formula	space group	case	functional	remark	static dielectric constant ε0
CaO6PbSrZr	R3	-	DFT-r2SCAN	-	21.6
AlCdGaSe3Te	P1	same cell size and shape as CdInAlSe3Te	DFT-PBEsol	-	10.7
magnesium germanium nitride (MgGeN2)	Cm	-	DFT-r2SCAN	-	9.0
AcBLi2Se4	I-42m	-	DFT-r2SCAN	-	11.3
AgF6Fr2Ga	Fm-3m	-	r2SCAN+D3(BJ)-ATM	-	8.0
F6GaSc	R-3	-	DFT-PBEsol	-	7.2
CaPb2SnTe4	P4/mmm	biaxially strained by -1.2% in the (001) plane	DFT-PBEsol	doubtful	116.5
AcBLi2S2Se2	Fmm2	-	r2SCAN+D3(BJ)-ATM	-	11.1
BiO6PSr	P312	same cell size and shape as BaBiPO6	DFT-PBEsol	-	15.4
Al2As4Sr3	C2/c	-	DFT-PBEsol	doubtful	17.6
GaAsO3	R3m	-	DFT-r2SCAN	-	9.2
LaLuY2O6	Pm	+1% uniaxial strain along [100]	DFT-r2SCAN	-	20.6